Simulation summary

## InGa5P5Sb (P3m1, No. 156)
sX-LDA results
computed min. direct gap: 0.253 eV

## AlB2N2P (I-4m2, No. 119), under uniaxial strain of +3% in the [001] direction
PBEsol results
volume: 9.4 Å³ per atom

## Hf-Pd-Pt compound HfPd2Pt (P4/mmm, No. 123)
rSCAN results
remark: doubtful: it includes the strain energy of another functional's geometry
enthalpy of mixing ΔH_mix from the Pm-3m end members HfPd3 and HfPt3: -24.70 meV atom⁻¹

## magnesium palladium antimonide Mg2Pd3Sb (P-3m1, No. 164)
optB88-vdW results
ΔEf: -0.65 eV/atom

## Al2InB2As5 (Cm)
HSE06 results
orientationally averaged effective hole mass (harmonic average): 0.323 mₑ
enthalpy of mixing ΔH_mix from the Imm2 end members Al3B2As5 and In3B2As5: 6.344 meV atom⁻¹

## Cd2Zn3Se3Te2 (R3m, No. 160)
r²SCAN results
remark: without LO-TO splitting
ω_max(Γ): 230 cm-1

## TiCd2Sn (P4/mmm)
HSE06 results
ΘD (elastic): 271.8 K

## HfNb3CN3 (P3m1, No. 156), in the HfZr3CN3 lattice
PBEsol results
electron-phonon resistivity at 300 K: 45.6 μΩ cm